[r2SCAN+rVV10] amorphous Zn0.42Ge0.3W0.2In0.08Ox (remark: a learned potential made the glass): vibrational specific heat (harmonic, T = 100 K) = 0.194 J/(g K), vibrational specific heat (harmonic, T = 150 K) = 0.274 J/(g K), vibrational specific heat (harmonic, T = 200 K) = 0.333 J/(g K), vibrational specific heat (harmonic, T = 250 K) = 0.379 J/(g K), vibrational specific heat (harmonic, T = 300 K) = 0.413 J/(g K), vibrational specific heat (harmonic, T = 400 K) = 0.460 J/(g K)
[r2SCAN+rVV10] amorphous Zr61Hf39 oxynitride with 50% N (remark: a learned potential made the glass): vibrational specific heat (harmonic, T = 500 K) = 0.388 J/(g K), vibrational specific heat (harmonic, T = 600 K) = 0.401 J/(g K)